DFT results

Calculations on O-O bond scission in adsorbed O2 to give 2 O* on Ru(0001) precovered by 5.9 O nm⁻² (simulation cell of 1.02 nm² in the surface plane) with RPBE//rev-vdW-DF2 (remark: any barrier to entering the layer is left out; no saddle, as the path falls straight to the products) yield an apparent activation energy along the proposed path, relative to the reactant in the gas phase of -1.07 eV.

Calculations on SiH2I2* dissociation to SiH2I* + I* at the (321) surface of molybdenum with optB88-vdW//rev-vdW-DF2 (remark: the same calculation in rev-vdW-DF2 missed its lab check; it probably has a faster way to split; no saddle, as the path falls straight to the products; a reactant or product has no intact minimum; further bonds break past the saddle) yield an apparent activation energy along the proposed path, relative to the reactant in the gas phase of -3.96 eV.

Calculations on the reaction SiH2Cl2* → SiHCl2* + H* on Ni(111) with r2SCAN+rVV10//rev-vdW-DF2 (remark: the same calculation in rev-vdW-DF2 missed its lab check; it probably has a faster way to split; no saddle, as the path falls straight to the products; a reactant or product has no intact minimum) yield an apparent activation energy along the proposed path, relative to the reactant in the gas phase of -2.10 eV.

Calculations on the reaction Co(CO)3(NO)* → Co(CO)2(NO)* + CO* on Co(0001) with r2SCAN+rVV10//rev-vdW-DF2 (remark: the same calculation in rev-vdW-DF2 missed its lab check; its magnetic state may differ from rev-vdW-DF2's; it probably has a faster way to split; no saddle, as the path falls straight to the products; the top lies below the separated reactants or products) yield an apparent activation energy along the proposed path, relative to the reactant in the gas phase of -2.86 eV.

With RPBE//rev-vdW-DF2, we obtain for the reaction Al(CH3CH(CH2)CH3)3* → Al(CH3CH(CH2)CH3)2* + CH3CH(CH2)CH3* on Al-terminated θ-CuAl2(001) precovered with 1.6 CH3CH(CH2)CH3 per nm² (simulation cell of 1.83 nm² in the surface plane) (remark: counts from the reactant's rearranged layer; the top may be too high, as its layer is in a higher form than the reactant's; no saddle, as the path falls straight to the products) an apparent activation energy along the proposed path, relative to the reactant in the gas phase of 0.99 eV.

Calculations on the reaction HCl* → Cl* + H* on N-terminated ε-TaN(10-11) with RPBE//rev-vdW-DF2 (remark: no saddle, as the path falls straight to the products; a reactant or product has no intact minimum) yield an apparent activation energy along the proposed path, relative to the reactant in the gas phase of -0.39 eV.

Calculations on the surface reaction MoF5_ad → MoF4_ad + F_ad on Si-terminated MoSi2(112) (tetragonal phase) in the presence of 7.3 coadsorbed H per nm² (simulation cell of 1.24 nm² in the surface plane) with optB88-vdW//rev-vdW-DF2 (remark: the same calculation in rev-vdW-DF2 missed its lab check on clean surfaces' barriers; the layer rearranges into a higher form than its reference, and a lower one may exist; no saddle, as the path falls straight to the products; further bonds break past the saddle) yield an apparent activation energy along the proposed path, relative to the reactant in the gas phase of -2.25 eV.

With RPBE//rev-vdW-DF2, we obtain for Al(CH3)3* dissociation to Al(CH3)2* and CH3* on Al–Ni-terminated NiAl(110) with an adlayer of 12.8 Al atoms nm⁻² (simulation cell of 0.94 nm² in the surface plane) (remark: no saddle, as the path falls straight to the products; a reactant or product has no intact minimum) an apparent activation energy along the proposed path, relative to the reactant in the gas phase of -0.33 eV.